HfO2 (space group Pca21), Mg on Hf's site next to Mg on Hf's site, charge -1, spin 1/2, about C1 symmetry, nucleus: Hf with 7 O at 2.06 to 2.28 Å, 4.14 Å from the atom with the most spin by HSE06 (remark: this charge is never the stable one; the electron may be partly the host's own; the isotropic part lacks core polarization) → principal ¹⁷⁷Hf hyperfine value (smallest in size) 0.94 MHz, principal ¹⁷⁷Hf hyperfine value (middle in size) 0.98 MHz, principal ¹⁷⁷Hf hyperfine value (largest in size) 2.20 MHz